Calculated properties

Q: What does r2SCAN give for TlCaF5 (C2/c, No. 15)?
A: The hole effective mass perpendicular to the bc plane is 1.5 m_0, the hole effective mass along b is 7.5 m_0 and the c-axis hole mass m_h,c is 14 m_0.